Computed values

Within PBEsol, ordered Hf$_{0.75}$Ti$_{0.25}$O$_2$ (space group No. 12) (biaxially strained by -2.4% in the (001) plane, cell otherwise fixed) is found to have a static ε$_r$ of 44.0.

GaKGeBrCl$_5$ (space group No. 1) was studied in PBEsol, where its static ε$_r$ equals 13.8.

Within r2SCAN, BaLu2Se4 (space group Fd-3m) is found to have a static ε$_r$ of 12.8.

Within r2SCAN, PbZrCaO$_5$ (space group No. 2) is found to have a static ε$_r$ of 30.9.